{"formula": "tetragonal zinc telluride", "sg": "#136", "xc": "r2SCAN+rVV10", "computed band gap [eV]": 1.88, "experiment": "ZnTe (cubic, F-43m): band gap 2.25 eV (300 K)"}
{"formula": "9R-barium metasilicate", "case": "-4.5% axial strain in the [1-100] direction", "xc": "AM05", "energy relative to the unstrained cell [meV/atom]": 20.55, "uniaxial stress, positive in tension [GPa]": -12.63}